[DFT-LDA] sinoite (Si2N2O), +1% uniaxial deformation along [100]: lowest optical phonon at the zone centre (negative if imaginary) = 178.6 cm⁻¹
[PET-OMat-S (machine-learned potential)] Mn2Fe2PtNi5 (P4mm): lowest optical phonon at the zone centre (negative if imaginary) = 55.81 cm⁻¹
[GGA-PBEsol] AlNbO4 (P2/c): lowest optical phonon at the zone centre (negative if imaginary) = 153.8 cm⁻¹, mean electronic relative permittivity = 5.046, long-wavelength refractive index (mean over directions) = 2.246
[PBE+D3(BJ)] Al2SeS (P-6m2), at 1 GPa: lowest optical phonon at the zone centre (negative if imaginary) = 30.01 cm⁻¹, mean electronic relative permittivity = 6.687
[PET-OMat-S (machine-learned potential)] CdCuS2 (P3m1): lowest optical phonon at the zone centre (negative if imaginary) = 51.76 cm⁻¹
[MACE-MPA-0 (machine-learned potential)] TlSbGe2N4 (I-4): lowest optical phonon at the zone centre (negative if imaginary) = -56.31 cm⁻¹
[PET-OMat-S (machine-learned potential)] HfRuVN3 (I4mm): lowest optical phonon at the zone centre (negative if imaginary) = -63.23 cm⁻¹
[MACE-MPA-0 (machine-learned potential)] ZnBeSeTe (P3m1): lowest optical phonon at the zone centre (negative if imaginary) = 65.11 cm⁻¹